Simulation summary

r²SCAN gives Si_Al-Hf_Al in theta-Al2O3 (in its lowest form at each charge) (remark: not checked against measurements) a lowest eigenvalue of the elastic dipole tensor in charge state 0 (positive for lattice expansion) of 8.9 eV, a middle principal value of the elastic dipole tensor Pij at q = 0 (positive = expands the crystal) of 16.0 eV and a largest principal value of the elastic dipole tensor in charge state 0 (positive for lattice expansion) of 29.5 eV.